Computed values

## trigonal Bi2 Mg2 Zn1 in P3m1, no. 156
DFT-HSE06 results
electronic density of states near the Fermi level (within about 0.2 eV): 0.091 states/eV per atom

## Ru2Pt in P63/mmc
WC results
electronic density of states near the Fermi level (within about 0.2 eV): 1.162 states/eV per atom

## cubic B1 Rh6 Sc2 in Fm-3m, no. 225, on the lattice of Ti2Rh6B
vdW-DF3-opt1 results
electronic density of states near the Fermi level (within about 0.2 eV): 0.569 states/eV per atom

## orthorhombic Au1 Ru2 Sc3 in Cmmm, no. 65
WC results
electronic density of states near the Fermi level (within about 0.2 eV): 0.315 states/eV per atom

## NbRh2Al3 in P4/mmm, +2% biaxial strain in the (001) plane
DFT-r2SCAN results
electronic density of states near the Fermi level (within about 0.2 eV): 0.393 states/eV per atom
E(ε) − E(0): 9.856 meV/atom
avg. in-plane stress (+ = tension): 5.453 GPa

## hexagonal lanthanum aluminum germanide in P6/mmm, no. 191
DFT-r2SCAN results
electronic density of states near the Fermi level (within about 0.2 eV): 0.320 states/eV per atom
direction-averaged Drude plasma frequency: 3.101 eV
ab-plane unscreened plasma frequency: 3.229 eV
unscreened plasma frequency along c: 2.827 eV
⟨ρλ⟩ (orientational average): 28.87 10⁻¹⁶ Ω m²
in-plane ρ0 × λ (⊥ c): 28.43 10⁻¹⁶ Ω m²

## hexagonal Ga1 La1 Ni1 in P-6m2, no. 187
optB86b-vdW results
electronic density of states near the Fermi level (within about 0.2 eV): 0.818 states/eV per atom
⟨vF⟩: 4.046 10⁵ m/s

## orthorhombic Cd1 Cu2 S2 Se2 V1 in Fmm2, no. 42, on the lattice of Cu2CdSnS2Se2
DFT-PBEsol results
electronic density of states near the Fermi level (within about 0.2 eV): 0.401 states/eV per atom
near-EF spin polarization: 99.90 %
largest atomic spin magnetic moment: 1.092 μ_B

## rhombohedral Pd3 Se5 Te1 in R3, no. 146
r²SCAN+rVV10 results
electronic density of states near the Fermi level (within about 0.2 eV): 0.401 states/eV per atom

## tetragonal Mg1 S4 Sb1 Zn2 in I-42m, no. 121
DFT-HSE06 results
electronic density of states near the Fermi level (within about 0.2 eV): 0.666 states/eV per atom

## trigonal Hf3 Se2 Te4 in P-3m1, no. 164
rev-vdW-DF2 results
electronic density of states near the Fermi level (within about 0.2 eV): 0.276 states/eV per atom

## rhombohedral P2 Rb4 Sn1 in R-3m, no. 166
r²SCAN-L results
electronic density of states near the Fermi level (within about 0.2 eV): 1.238 states/eV per atom

## CuAu2AsS4 in I-42m, on the lattice of CuAu2AsSe4
DFT-r2SCAN results
electronic density of states near the Fermi level (within about 0.2 eV): 0.283 states/eV per atom

## orthorhombic palladium diantimonide in Pnnm, no. 58
DFT-PBEsol results
electronic density of states near the Fermi level (within about 0.2 eV): 0.382 states/eV per atom

## Heusler-type trimanganese silicide, -1.2% uniaxial strain along [001]
WC results
electronic density of states near the Fermi level (within about 0.2 eV): 1.043 states/eV per atom
⟨vF⟩: 1.786 10⁵ m/s
near-EF spin polarization: 65.00 %
largest atomic spin magnetic moment: 2.079 μ_B
experimental value: unstrained Mn3Si (D0_3, Fm-3m): ordered moment = 0.19 μB (for Mn, 4.2 K, B/D sites)

## trigonal Cr2 Mo1 N4 V1 in P3m1, no. 156, +0.8% biaxial strain in the (0001) plane
DFT-r2SCAN results
electronic density of states near the Fermi level (within about 0.2 eV): 0.523 states/eV per atom
E(ε) − E(0): 2.436 meV/atom
avg. in-plane stress (+ = tension): 5.582 GPa

## orthorhombic C4 Mo1 Ta2 W1 in Pmm2, no. 25, on the lattice of Ta2WMoN4
TM results
electronic density of states near the Fermi level (within about 0.2 eV): 0.536 states/eV per atom

## tetragonal Ba1 Cu2 Mg2 in I4/mmm, no. 139
MS2 results
electronic density of states near the Fermi level (within about 0.2 eV): 0.544 states/eV per atom

## rhombohedral Nb1 Se6 Ti2 in R-3, no. 148
DFT-PBEsol results
electronic density of states near the Fermi level (within about 0.2 eV): 0.507 states/eV per atom

## orthorhombic Ag1 Ir1 Pt2 in Pmmm, no. 47
DFT (LDA) results
electronic density of states near the Fermi level (within about 0.2 eV): 1.232 states/eV per atom
⟨vF⟩: 2.691 10⁵ m/s

## tetragonal Al1 Si3 W2 in P4mm, no. 99
DFT-PBEsol results
electronic density of states near the Fermi level (within about 0.2 eV): 0.344 states/eV per atom
direction-averaged Drude plasma frequency: 3.454 eV
ab-plane unscreened plasma frequency: 3.971 eV
unscreened plasma frequency along c: 2.062 eV
⟨ρλ⟩ (orientational average): 18.71 10⁻¹⁶ Ω m²
in-plane ρ0 × λ (⊥ c): 14.33 10⁻¹⁶ Ω m²

## trigonal Al2 Ca1 Cu2 Sc1 in P-3m1, no. 164
DFT-r2SCAN results
electronic density of states near the Fermi level (within about 0.2 eV): 0.436 states/eV per atom
direction-averaged Drude plasma frequency: 4.355 eV
ab-plane unscreened plasma frequency: 4.643 eV
unscreened plasma frequency along c: 3.712 eV
⟨ρλ⟩ (orientational average): 15.90 10⁻¹⁶ Ω m²
in-plane ρ0 × λ (⊥ c): 14.23 10⁻¹⁶ Ω m²

## trigonal Ga2 La1 Sr1 Zn2 in P-3m1, no. 164
DFT (LDA) results
electronic density of states near the Fermi level (within about 0.2 eV): 0.439 states/eV per atom

## monoclinic As1 Au1 Te4 in C2/m, no. 12, +1.5% uniaxial strain along [100], other dimensions held
DFT-PBEsol results
electronic density of states near the Fermi level (within about 0.2 eV): 0.506 states/eV per atom
E(ε) − E(0): 1.667 meV/atom
uniaxial normal stress (compression negative): 1.354 GPa

## tetragonal Al1 Mo1 V4 in P4/mmm, no. 123, at 6 GPa
LAK results
electronic density of states near the Fermi level (within about 0.2 eV): 0.747 states/eV per atom

## hexagonal Co1 Si1 Ti1 in P-62m, no. 189, -1.2% uniaxial strain along [11-20]
OFR2 results
electronic density of states near the Fermi level (within about 0.2 eV): 0.660 states/eV per atom
E(ε) − E(0): 1.582 meV/atom
uniaxial normal stress (compression negative): -3.264 GPa

## hexagonal C1 N2 Sn1 in P6_3/mmc, no. 194
AM05 results
electronic density of states near the Fermi level (within about 0.2 eV): 0.032 states/eV per atom

## rhombohedral Ge2 Y3 in R-3m, no. 166
r²SCAN+D3(BJ) results
electronic density of states near the Fermi level (within about 0.2 eV): 1.010 states/eV per atom

## cubic Ca3 In1 O1 in Pm-3m, no. 221, at 6 GPa
DFT-HSE06 results
electronic density of states near the Fermi level (within about 0.2 eV): 0.541 states/eV per atom

## tetragonal Cu1 Fe1 Ga2 Ir2 Ti2 in P-4m2, no. 115
DFT-PBEsol results
electronic density of states near the Fermi level (within about 0.2 eV): 0.597 states/eV per atom
Hill-averaged shear modulus GH: 71.68 GPa
VRH-averaged elastic modulus E: 193.7 GPa
C11: 338.9 GPa
C12: 116.0 GPa
C13: 196.3 GPa

## cubic Cd1 Cs2 F6 Na1 in Fm-3m, no. 225
DFT-PBEsol results
remark: doubtful: the average over energy may be far from the value at the Fermi level itself, and can even change the other way
electronic density of states near the Fermi level (within about 0.2 eV): 0.857 states/eV per atom

## orthorhombic Cu3 Ni1 in Pmmm, no. 47
DFT (LDA) results
electronic density of states near the Fermi level (within about 0.2 eV): 0.530 states/eV per atom
⟨vF⟩: 4.624 10⁵ m/s